Compound; Symmetry; System; Functional; Highest long-lived on-site d-electron moment in the paramagnetic (PM) phase [μB]; Largest instantaneous d-electron local moment [μB]; Quasiparticle mass enhancement factor m*/mb
Co2NiCu; I-4m2, tetragonal; (100)-oriented surface, 3.5-Å-thick slab; PBEsol+DMFT; 1.337; 1.756; 3.521